First-principles data

r2SCAN gives Ga₃Y [#194] an area-weighted mean surface energy from the Wulff construction of 1.04 J m⁻², a surface area fraction of the dominant form on the equilibrium crystal shape of 38 %, an equilibrium crystal shape (ECS) flatness of 1, a Wulff shape elongation of 1.08, a sphericity Ψ of the equilibrium particle shape of 0.96 and a formation energy of a 5 nm nanoparticle of -0.424 eV/atom.
PBEsol predicts that Na₆O₉S₂ [#225] has an area-weighted mean surface energy from the Wulff construction of 0.24 J m⁻², a surface area fraction of the dominant form on the equilibrium crystal shape of 100 %, an equilibrium crystal shape (ECS) flatness of 1, a Wulff shape elongation of 1, a sphericity Ψ of the equilibrium particle shape of 0.85 and a formation energy of a 5 nm nanoparticle of -1.755 eV/atom.
r2SCAN predicts that Y₃O [#182] (remark: with most of the surface rearranged) has an area-weighted mean surface energy from the Wulff construction of 0.96 J m⁻², an equilibrium crystal shape (ECS) flatness of 1, a Wulff shape elongation of 1.11, a sphericity Ψ of the equilibrium particle shape of 0.95 and a formation energy of a 5 nm nanoparticle of -1.341 eV/atom.
r2SCAN+rVV10 predicts that Ba₂Rb₂Te₃ [#199] has an area-weighted mean surface energy from the Wulff construction of 0.47 J m⁻², an equilibrium crystal shape (ECS) flatness of 1, a Wulff shape elongation of 1, a sphericity Ψ of the equilibrium particle shape of 0.98 and a formation energy of a 5 nm nanoparticle of -1.536 eV/atom.
r2SCAN gives KScIr5Ge2 [P4/mmm] an area-weighted mean surface energy from the Wulff construction of 0.81 J m⁻², a surface area fraction of the dominant form on the equilibrium crystal shape of 64 %, an equilibrium crystal shape (ECS) flatness of 3.71, a Wulff shape elongation of 1, a sphericity Ψ of the equilibrium particle shape of 0.71 and a formation energy of a 5 nm nanoparticle of -0.271 eV/atom.
r2SCAN+D4 predicts that HfGeTe4 [Cmc21] has an area-weighted mean surface energy from the Wulff construction of 0.28 J m⁻².
r2SCAN gives double perovskite MoZnBa₂O₆ an area-weighted mean surface energy from the Wulff construction of 0.93 J m⁻², a surface area fraction of the dominant form on the equilibrium crystal shape of 54 %, an equilibrium crystal shape (ECS) flatness of 1, a Wulff shape elongation of 1, a sphericity Ψ of the equilibrium particle shape of 0.96 and a formation energy of a 5 nm nanoparticle of -2.495 eV/atom.
r2SCAN predicts that CdSr₅P₂F [#140] (face: (0 0 1)) has an area-weighted mean surface energy from the Wulff construction of 0.61 J m⁻², a surface area fraction of the dominant form on the equilibrium crystal shape of 40 %, an equilibrium crystal shape (ECS) flatness of 1.09, a Wulff shape elongation of 1, a sphericity Ψ of the equilibrium particle shape of 0.95 and a formation energy of a 5 nm nanoparticle of -1.339 eV/atom.
r2SCAN gives bixbyite Al2O3 [Ia-3] an area-weighted mean surface energy from the Wulff construction of 1.24 J m⁻², an equilibrium crystal shape (ECS) flatness of 1, a Wulff shape elongation of 1 and a formation energy of a 5 nm nanoparticle of -3.171 eV/atom. Measurements on Al2O3 (phase not stated) find a mean surface energy of 0.9 J/m².
r2SCAN gives SnPd₆Y [#225] an area-weighted mean surface energy from the Wulff construction of 1.42 J m⁻², a surface area fraction of the dominant form on the equilibrium crystal shape of 58 %, an equilibrium crystal shape (ECS) flatness of 1, a Wulff shape elongation of 1, a sphericity Ψ of the equilibrium particle shape of 0.95 and a formation energy of a 5 nm nanoparticle of -0.494 eV/atom.
r2SCAN gives PbBiCrO4 [P42/m] an area-weighted mean surface energy from the Wulff construction of 0.72 J m⁻², a surface area fraction of the dominant form on the equilibrium crystal shape of 31 %, an equilibrium crystal shape (ECS) flatness of 1, a Wulff shape elongation of 1.08, a sphericity Ψ of the equilibrium particle shape of 0.95 and a formation energy of a 5 nm nanoparticle of -1.589 eV/atom.
r2SCAN gives Ru₄Th₃Ac [#11] an area-weighted mean surface energy from the Wulff construction of 0.94 J m⁻², a surface area fraction of the dominant form on the equilibrium crystal shape of 41 %, an equilibrium crystal shape (ECS) flatness of 1.73, a Wulff shape elongation of 1.04, a sphericity Ψ of the equilibrium particle shape of 0.86 and a formation energy of a 5 nm nanoparticle of -0.214 eV/atom.
r2SCAN predicts that CaGe₂O₅ [#61] has an area-weighted mean surface energy from the Wulff construction of 0.66 J m⁻², a surface area fraction of the dominant form on the equilibrium crystal shape of 58 %, an equilibrium crystal shape (ECS) flatness of 2.56, a Wulff shape elongation of 1.17, a sphericity Ψ of the equilibrium particle shape of 0.75 and a formation energy of a 5 nm nanoparticle of -2.133 eV/atom.
r2SCAN+rVV10 predicts that CsZr12Ge12Sb8Te4 [Fmmm] has an area-weighted mean surface energy from the Wulff construction of 0.46 J m⁻², a surface area fraction of the dominant form on the equilibrium crystal shape of 73 %, an equilibrium crystal shape (ECS) flatness of 5.39, a Wulff shape elongation of 1.01, a sphericity Ψ of the equilibrium particle shape of 0.60 and a formation energy of a 5 nm nanoparticle of -0.612 eV/atom.
r2SCAN+U predicts that delafossite CuYO₂ [#166] has an area-weighted mean surface energy from the Wulff construction of 0.88 J m⁻², a surface area fraction of the dominant form on the equilibrium crystal shape of 83 %, an equilibrium crystal shape (ECS) flatness of 1, a Wulff shape elongation of 1.48, a sphericity Ψ of the equilibrium particle shape of 0.84 and a formation energy of a 5 nm nanoparticle of -2.554 eV/atom.
r2SCAN predicts that Rh₂Zr₂Sc [#139] has an area-weighted mean surface energy from the Wulff construction of 1.73 J m⁻², a surface area fraction of the dominant form on the equilibrium crystal shape of 39 %, an equilibrium crystal shape (ECS) flatness of 1, a Wulff shape elongation of 1, a sphericity Ψ of the equilibrium particle shape of 0.95 and a formation energy of a 5 nm nanoparticle of -0.535 eV/atom.
r2SCAN gives TlIr₈W [#65] an area-weighted mean surface energy from the Wulff construction of 1.13 J m⁻², a surface area fraction of the dominant form on the equilibrium crystal shape of 67 %, an equilibrium crystal shape (ECS) flatness of 4.5, a Wulff shape elongation of 1, a sphericity Ψ of the equilibrium particle shape of 0.65 and a formation energy of a 5 nm nanoparticle of 0.164 eV/atom.
r2SCAN predicts that WSb2O6 [P21/c] has an area-weighted mean surface energy from the Wulff construction of 0.43 J m⁻², a surface area fraction of the dominant form on the equilibrium crystal shape of 41 %, an equilibrium crystal shape (ECS) flatness of 1.66, a Wulff shape elongation of 1.09, a sphericity Ψ of the equilibrium particle shape of 0.86 and a formation energy of a 5 nm nanoparticle of -1.767 eV/atom.
r2SCAN+rVV10 predicts that BiTlCs₂S₃ [#2] has an area-weighted mean surface energy from the Wulff construction of 0.24 J m⁻², a surface area fraction of the dominant form on the equilibrium crystal shape of 16 %, an equilibrium crystal shape (ECS) flatness of 1.34, a Wulff shape elongation of 1.07, a sphericity Ψ of the equilibrium particle shape of 0.92 and a formation energy of a 5 nm nanoparticle of -0.805 eV/atom.
r2SCAN predicts that CuSc [#63] has an area-weighted mean surface energy from the Wulff construction of 1.43 J m⁻², a surface area fraction of the dominant form on the equilibrium crystal shape of 32 %, an equilibrium crystal shape (ECS) flatness of 1.01, a Wulff shape elongation of 1.17, a sphericity Ψ of the equilibrium particle shape of 0.95 and a formation energy of a 5 nm nanoparticle of -0.041 eV/atom.
r2SCAN+rVV10 predicts that Ag₂BaSiSe₄ [#121] (face: (0 0 1)) has an area-weighted mean surface energy from the Wulff construction of 0.48 J m⁻², a surface area fraction of the dominant form on the equilibrium crystal shape of 41 %, an equilibrium crystal shape (ECS) flatness of 1, a Wulff shape elongation of 1.04, a sphericity Ψ of the equilibrium particle shape of 0.91 and a formation energy of a 5 nm nanoparticle of -0.815 eV/atom.
r2SCAN+rVV10 gives B2 RbBr an area-weighted mean surface energy from the Wulff construction of 0.27 J m⁻², an equilibrium crystal shape (ECS) flatness of 1, a Wulff shape elongation of 1, a sphericity Ψ of the equilibrium particle shape of 0.96 and a formation energy of a 5 nm nanoparticle of -1.913 eV/atom.
r2SCAN gives W₃TaNaS₈ [#194] (face: (0 0 1)) an area-weighted mean surface energy from the Wulff construction of 0.46 J m⁻², a surface area fraction of the dominant form on the equilibrium crystal shape of 70 %, an equilibrium crystal shape (ECS) flatness of 5.06, a Wulff shape elongation of 1, a formation energy of a 5 nm nanoparticle of -0.969 eV/atom and an area fraction of {0001} facets in the Wulff shape of 70 %.
r2SCAN gives Cu₃La₄Si₃HI [#156] an area-weighted mean surface energy from the Wulff construction of 0.57 J m⁻², a surface area fraction of the dominant form on the equilibrium crystal shape of 60 %, an equilibrium crystal shape (ECS) flatness of 3.22, a Wulff shape elongation of 1, a sphericity Ψ of the equilibrium particle shape of 0.73 and a formation energy of a 5 nm nanoparticle of -0.662 eV/atom.